First-principles data

S added to a regular Si-Si bond near the interface of SiO₂ on Si-strained Si₀.₇₅Ge₀.₂₅(001), within Si₀.₇₅Ge₀.₂₅, 1.6 Å from interface no. 1; r²SCAN (remark: one site in one model; shallow levels aren't counted); defect charge q stable over the whole Si₀.₇₅Ge₀.₂₅ bandgap: 0.00 e